At the SCAN+rVV10 level, ordered TiSbTe₀.₂₅Se₀.₇₅ in C2, No. 5 (remark: doubtful: it includes the strain energy of another functional's geometry) shows a mixing enthalpy with respect to Immm TiSbTe and Immm TiSbSe of 12.83 meV atom⁻¹.